We ran PET-OMat-S (machine-learned potential) on monoclinic intermetallic BaSrPt$_2$Ga$_3$ [Cm] and found that its K$_0$ is 63 GPa. We ran MACE-MPA-0 (machine-learned potential) on orthorhombic Al$_2$ZrO$_5$ (aluminum zirconium oxide) [Cmcm] and found that its K$_0$ is 153 GPa. We ran EAM (force field) on trigonal intermetallic Fe$_3$Co$_3$Ni$_4$ [P3m1] and found that its K$_0$ is 149 GPa. We ran hybrid DFT (HSE06) on MgY2 [I4/mmm] and found that its K$_0$ is 43 GPa. We ran PET-OMat-S (machine-learned potential) on cubic intermetallic CoIn$_4$ [Im$\bar{3}$m] and found that its K$_0$ is 60 GPa. When orthorhombic intermetallic Co$_3$PtCu$_3$ [Imm2] is calculated with EAM (force field), the K$_0$ is 165 GPa. When rhombohedral RaPbCl$_6$ (radium lead chloride) [R$\bar{3}$] is calculated with PET-MAD-S 1.6 (machine-learned potential), the K$_0$ is 19 GPa. When InB2NSb2 [P3m1] is calculated with hybrid DFT (HSE06), the K$_0$ is 104 GPa. When trigonal CsK$_5$P$_2$ (cesium potassium phosphide) [P3m1] is calculated with DFT (LDA), the K$_0$ is 20 GPa. We ran rVV10 on C8H5FN2O6 [P-1] and found that its K$_0$ is 12 GPa. We ran EAM (force field) on monoclinic intermetallic Fe$_5$Co$_3$Ni$_6$ [Cm] and found that its K$_0$ is 147 GPa. When rhombohedral Ti$_6$GaN (titanium gallium nitride) [R$\bar{3}$] is calculated with MACE-MPA-0 (machine-learned potential), the K$_0$ is 122 GPa. When tetragonal La₃AuN₃ [P4/mmm] is calculated with MACE-MPA-0 (machine-learned potential), the K$_0$ is 96 GPa. We ran PET-OMat-S (machine-learned potential) on cubic Pu$_4$BiP$_3$ (plutonium bismuth phosphide) [Pm$\bar{3}$m] and found that its K$_0$ is 69 GPa. Measurements on MgO (Fm-3m) find a bulk modulus of 167 GPa (300 K). We ran optPBE-vdW on MgO [Fm-3m] and found that its K$_0$ is 155 GPa. We ran DFT-PBEsol on cubic SrGeH$_6$ [Fm$\bar{3}$m] and found that its K$_0$ is 28 GPa.